DFT results

When Bi-site Cd (Cd_{Bi}) (next to 1 Bi and 3 Pd) in PtPd3Bi8 (R-3) (1/16 substitution) is calculated with MACE-MPA-0 (machine-learned potential), the energy of substitution is 0.40 eV. We ran OFR2 on Zr substituting for La in LaIrAl3 (I4mm) (1 in 5) (remark: doubtful: it includes the strain energy of another functional's geometry) and found that its energy of substitution is 1.11 eV. When Sn-site Si (Si_{Sn}) in wurtzite-stannite Ag2HgSnSe4 (1/4 substitution) is calculated with TM (remark: doubtful: it includes the strain energy of another functional's geometry), the energy of substitution is -0.17 eV. We ran r2SCAN on Au-site Y (Y_{Au}) in fluorite-type AuIn2 (1/8 substitution) and found that its energy of substitution is 1.40 eV. We ran HSE06 on Ga-site Si (Si_{Ga}) (next to 1 As and 3 P) in In4Ga2P3As3 (Pm) (1/4 substitution) (remark: doubtful: it includes the strain energy of another functional's geometry) and found that its energy of substitution is 1.71 eV. We ran LDA on Nb substituting for Hf in MgHfPt2Bi2 (Fdd2) (1 in 4) (remark: doubtful: it includes the strain energy of another functional's geometry) and found that its energy of substitution is 1.73 eV. We ran r2SCAN on Zn-site Ga (Ga_{Zn}) in ZnSn2 (I4/mcm) (1/8 substitution) and found that its energy of substitution is 0.07 eV. When Zn substituting for Pt in Sc4RhPt2Pd (R-3m) (1 in 8) is calculated with HSE06, the energy of substitution is 2.01 eV. When Ga-site Cu (Cu_{Ga}) in Ba3Ga2Si4 (C2/m) (1/6 substitution) is calculated with HSE06 (remark: doubtful: it includes the strain energy of another functional's geometry), the energy of substitution is -0.15 eV. We ran HSE06 on Ge substituting for As in InAsS4 (I-4) (1 in 5) (remark: doubtful: it includes the strain energy of another functional's geometry) and found that its energy of substitution is 0.60 eV. When Ti-site Nb (Nb_{Ti}) in TiTaWAl (F-43m) (1/8 substitution) is calculated with r²SCAN+SOC, the energy of substitution is 0.65 eV. When In-site Al (Al_{In}) in Sr5InGe2 (Fmmm) (1/4 substitution) is calculated with HSE06, the energy of substitution is 0.87 eV. We ran SevenNet-l3i5 (machine-learned potential) on O-site F (F_{O}) in Y2Sc6O (Fm-3m) (1/4 substitution) and found that its energy of substitution is 0.85 eV. When Se-site Sb (Sb_{Se}) (site 2 of 3) in Ba6SSe5 (C2/m) (1/20 substitution) is calculated with HSE06, the energy of substitution is 3.43 eV. When Co-site Ru (Ru_{Co}) (next to 8 Si) in MoCo3Si5 (I-4m2) (1/12 substitution) is calculated with N12, the energy of substitution is 0.87 eV. When Zr-site Ti (Ti_{Zr}) (8-fold site) in Zr5Ga3 (P6_3/mcm) (1/20 substitution) is calculated with r²SCAN+SOC (remark: doubtful: it includes the strain energy of another functional's geometry), the energy of substitution is 0.07 eV.